With DD-PBE0 on HSE06 geometries, we obtain for Au on Si's site in diamond cubic Si (Fd-3m) (charge +1, spin 1, about Cs symmetry, nucleus: Si with 4 Si at 2.35 to 2.36 Å, 5.91 Å from the atom with the most spin, mean of 3 alike) (remark: the ground state is unsure; the isotropic part lacks core polarization) an isotropic ²⁹Si hyperfine coupling a of -7.52 MHz and an axial ²⁹Si hyperfine coupling b (A∥ = a + 2b) of -2.27 MHz.